Calculated properties

compound  symmetry  theory  result
LaEuGa3O7  Cmm2  r2SCAN  Eu 4f orbital occupancy per atom 6.8; DOS-weighted average of E − E_F over occupied Eu 4f states -0.15 eV; Ga 4s orbital occupancy per atom 0.5; DOS-weighted average of E − E_F over occupied Ga 4s states -9.16 eV; Ga 4p orbital occupancy per atom 0.8; DOS-weighted average of E − E_F over occupied Ga 4p states -7.03 eV
pyrochroite Mn(OH)2  P-3m1  r²SCAN+U+rVV10  Mn 3d orbital occupancy per atom 5.2; VBM-referenced center of mass of the occupied Mn 3d partial DOS -2.28 eV; O 2p orbital occupancy per atom 5.2; VBM-referenced center of mass of the occupied O 2p partial DOS -4.47 eV; H 1s orbital occupancy per atom 0.3; VBM-referenced center of mass of the occupied H 1s partial DOS -7.22 eV
Pt7Ag6  R-3m  r2SCAN  Pt 5d orbital occupancy per atom 9.0; DOS-weighted average of E − E_F over occupied Pt 5d states -3.12 eV; Ag 4d orbital occupancy per atom 9.9; DOS-weighted average of E − E_F over occupied Ag 4d states -4.22 eV
Na3TeCl7  Cm  r²SCAN+rVV10  Te 5s orbital occupancy per atom 2.0; VBM-referenced center of mass of the occupied Te 5s partial DOS -10.48 eV; Te 5p orbital occupancy per atom 2.6; Cl 3p orbital occupancy per atom 5.5; VBM-referenced center of mass of the occupied Cl 3p partial DOS -1.75 eV
HfTiMoPt  F-43m  r2SCAN  Hf 5d orbital occupancy per atom 3.0; DOS-weighted average of E − E_F over occupied Hf 5d states -2.89 eV; Ti 3d orbital occupancy per atom 2.7; DOS-weighted average of E − E_F over occupied Ti 3d states -2.13 eV; Mo 4d orbital occupancy per atom 5.6; DOS-weighted average of E − E_F over occupied Mo 4d states -1.80 eV
Zr5ZnSb2  I4/mcm  r2SCAN  Sb 5p orbital occupancy per atom 3.6; DOS-weighted average of E − E_F over occupied Sb 5p states -3.57 eV
BaCaAgZn  F-43m  r2SCAN  Ba 5p orbital occupancy per atom 6.0; DOS-weighted average of E − E_F over occupied Ba 5p states -13.77 eV; Ag 4d orbital occupancy per atom 9.9; DOS-weighted average of E − E_F over occupied Ag 4d states -4.77 eV; Zn 3d orbital occupancy per atom 10; DOS-weighted average of E − E_F over occupied Zn 3d states -7.31 eV
C15H8OCl4  P1  r²SCAN+rVV10  Cl 3p orbital occupancy per atom 5.0; VBM-referenced center of mass of the occupied Cl 3p partial DOS -3.53 eV
Hf4AlAsN2  P-6m2  r2SCAN  Hf 5d orbital occupancy per atom 2.8; DOS-weighted average of E − E_F over occupied Hf 5d states -3.35 eV; Al 3p orbital occupancy per atom 2.2; DOS-weighted average of E − E_F over occupied Al 3p states -2.79 eV; As 4s orbital occupancy per atom 1.4; DOS-weighted average of E − E_F over occupied As 4s states -11.97 eV
Sc12Co5Sn  Immm  r2SCAN  Sn 5p orbital occupancy per atom 3.6; DOS-weighted average of E − E_F over occupied Sn 5p states -2.40 eV
Pr2(C2O4)3·6H2O  P21/c  r²SCAN+rVV10  Pr 5d orbital occupancy per atom 1.1; VBM-referenced center of mass of the occupied Pr 5d partial DOS -3.64 eV; H 1s orbital occupancy per atom 0.4; VBM-referenced center of mass of the occupied H 1s partial DOS -6.61 eV; C 2p orbital occupancy per atom 1.9; VBM-referenced center of mass of the occupied C 2p partial DOS -6.16 eV
Ti5ZnBi2  I4/mcm  r2SCAN  Bi 6p orbital occupancy per atom 3.8; DOS-weighted average of E − E_F over occupied Bi 6p states -3.70 eV
LiMn2SnO6  P1  r²SCAN+U  Mn 3d orbital occupancy per atom 4.8; VBM-referenced center of mass of the occupied Mn 3d partial DOS -4.47 eV; Sn 5s orbital occupancy per atom 0.6; VBM-referenced center of mass of the occupied Sn 5s partial DOS -7.32 eV; Sn 5p orbital occupancy per atom 0.8; VBM-referenced center of mass of the occupied Sn 5p partial DOS -5.05 eV
SrMg3In4  P4/mmm  r2SCAN  In 5s orbital occupancy per atom 1.6; DOS-weighted average of E − E_F over occupied In 5s states -5.20 eV; In 5p orbital occupancy per atom 2.7; DOS-weighted average of E − E_F over occupied In 5p states -2.44 eV
NaMnGeF5  C2/c  r²SCAN+U  Mn 3d orbital occupancy per atom 5.1; VBM-referenced center of mass of the occupied Mn 3d partial DOS -1.73 eV; Ge 4s orbital occupancy per atom 1.7; VBM-referenced center of mass of the occupied Ge 4s partial DOS -4.27 eV; Ge 4p orbital occupancy per atom 0.9; VBM-referenced center of mass of the occupied Ge 4p partial DOS -4.53 eV
Ba2RhPd3Sb4  P-4m2  r2SCAN  Sb 5s orbital occupancy per atom 1.7; DOS-weighted average of E − E_F over occupied Sb 5s states -9.62 eV; Sb 5p orbital occupancy per atom 3.7; DOS-weighted average of E − E_F over occupied Sb 5p states -3.21 eV
Mn2RhO6  P-31m  r²SCAN+U+rVV10  Mn 3d orbital occupancy per atom 4.8; VBM-referenced center of mass of the occupied Mn 3d partial DOS -4.60 eV; Rh 4d orbital occupancy per atom 6.9; VBM-referenced center of mass of the occupied Rh 4d partial DOS -3.35 eV; O 2p orbital occupancy per atom 4.8; VBM-referenced center of mass of the occupied O 2p partial DOS -3.75 eV
Sr3Ir2H12  P-3m1  r2SCAN  Ir 5d orbital occupancy per atom 8.2; VBM-referenced center of mass of the occupied Ir 5d partial DOS -1.11 eV; H 1s orbital occupancy per atom 1.3; VBM-referenced center of mass of the occupied H 1s partial DOS -2.22 eV
RhBiSb  P21/c  r2SCAN  Sb 5s orbital occupancy per atom 1.7; DOS-weighted average of E − E_F over occupied Sb 5s states -9.55 eV; Sb 5p orbital occupancy per atom 3.2; DOS-weighted average of E − E_F over occupied Sb 5p states -3.39 eV
SrRhGa11  C2/m  r2SCAN  Rh 4d orbital occupancy per atom 8.4; DOS-weighted average of E − E_F over occupied Rh 4d states -2.90 eV; Ga 4s orbital occupancy per atom 1.1; DOS-weighted average of E − E_F over occupied Ga 4s states -5.83 eV; Ga 4p orbital occupancy per atom 2.0; DOS-weighted average of E − E_F over occupied Ga 4p states -4.05 eV
Y2Rh3PtIn2  P3m1  r2SCAN  Y 4d orbital occupancy per atom 1.9; DOS-weighted average of E − E_F over occupied Y 4d states -2.46 eV; Rh 4d orbital occupancy per atom 8.5; DOS-weighted average of E − E_F over occupied Rh 4d states -1.95 eV; Pt 5d orbital occupancy per atom 9.0; DOS-weighted average of E − E_F over occupied Pt 5d states -3.21 eV
CaSnO3  Imma  r2SCAN  Sn 5s orbital occupancy per atom 0.6; VBM-referenced center of mass of the occupied Sn 5s partial DOS -6.39 eV; Sn 5p orbital occupancy per atom 0.9; VBM-referenced center of mass of the occupied Sn 5p partial DOS -3.56 eV; O 2p orbital occupancy per atom 5.2; VBM-referenced center of mass of the occupied O 2p partial DOS -1.68 eV
PtCu4Zn3  Pmma  r2SCAN  Pt 5d orbital occupancy per atom 9.3; DOS-weighted average of E − E_F over occupied Pt 5d states -3.41 eV; Cu 3d orbital occupancy per atom 9.8; DOS-weighted average of E − E_F over occupied Cu 3d states -3.15 eV; Zn 3d orbital occupancy per atom 10; DOS-weighted average of E − E_F over occupied Zn 3d states -7.71 eV
CaLaPtAg  Amm2  r2SCAN  Ag 4d orbital occupancy per atom 9.8; DOS-weighted average of E − E_F over occupied Ag 4d states -5.36 eV